Calculated properties

We ran rVV10 on C16H16N2Se4 (P-1) (on the lattice of C16H16N2S4) and found that its electron effective mass is 1.33 electron masses.

We ran r2SCAN on FeGa<sub>3</sub> (P4<sub>2</sub>/mnm, tetragonal) (under uniaxial strain of -0.75% in the [100] direction) and found that its electron effective mass is 0.93 electron masses.

We ran r2SCAN+D3(BJ) on C<sub>4</sub>H<sub>10</sub>F<sub>4</sub>GeS<sub>2</sub> (P2<sub>1</sub>/c, monoclinic) (remark: doubtful) and found that its electron effective mass is 3.53 electron masses.

When CCl<sub>2</sub>F<sub>3</sub>I (Cmce, orthorhombic) (under uniaxial strain of +2.4% in the [001] direction) is calculated with HSE06+D3(BJ), the electron effective mass is 3.00 electron masses.